GGA-PBE gives MgZn2O3 (F222) a lattice constant a of 4.638 Å, a cell length b of 4.639 Å, a cell length c of 13.73 Å, a density ρ of 4.564 g/cc and a mean NN distance of 1.995 Å.
PBE+U gives PbV3O4F6 (Fm-3m) a lattice constant a of 10.49 Å.
Measurements on unstrained MoTe2 (2H (α), P63/mmc) find a = 3.522 Å. Measurements on unstrained MoTe2 (hexagonal, P63/mmc) find a density of 7.78 g/cm³ (powder, theoretical density from lattice constants). rev-vdW-DF2 predicts that 2H-molybdenum ditelluride (P63/mmc) ((0001) plane strained biaxially by +2%) has a lattice constant a of 3.605 Å, a cell length c of 13.92 Å, a density ρ of 7.446 g/cc, a mean NN distance of 2.745 Å, a minimum first-shell distance around Te of 2.745 Å and a maximum first-shell bond length around tellurium of 2.745 Å.
PBE+D3(BJ) predicts that ZrTiN2I2 (Pmm2) (-2.4% [100] uniaxial strain) has a lattice constant a of 3.538 Å, a cell length b of 4.036 Å, a cell length c of 9.176 Å, a density ρ of 5.334 g/cc, a mean NN distance of 2.326 Å and a minimum first-shell distance around I of 2.808 Å.